Computed values

| Compound | Space group | System | Functional | Remark | Result |
|---|---|---|---|---|---|
| IrSi | Pnma | Cl migration by the interstitial mechanism, in the fastest direction, along [010], under 1 bar each of HCl and H2, as if the solution stayed dilute and no compound formed | RPBE + harmonic transition-state theory on rescaled r2SCAN geometries and vibrations | not checked against measurements; the small cell strains the interstitial, raising its energy; the small cell strains the saddle, raising its energy | common logarithm of the permeability coefficient in atoms per metre per second at 100 °C -74.8; common logarithm of the permeability coefficient in atoms per metre per second at 400 °C -34.0; common logarithm of the permeability coefficient in atoms per metre per second at 800 °C -15.1 |
| amorphous In-Zn oxide (In:Zn = 5:1) | - | In atom (bonded to 5 O; 3.67 Å from the defect) at an O vacancy (charge +2; the missing O was bonded to 3 In; nearest metals In at 2.5 Å, In at 2.6 Å, In at 2.6 Å, In at 3.4 Å and In at 3.4 Å) | r²SCAN | not checked against measurements; a learned potential made the glass; without the cell's charged background, about 0.2 eV higher per unit of positive charge; with the core hole its sign may differ | initial-state In 1s core-level shift (CLS) from the mean In binding energy in the defect-free film -0.06 eV; initial-state In 1s core-level shift (CLS) from the same atom's binding energy in the pristine structure 0.27 eV |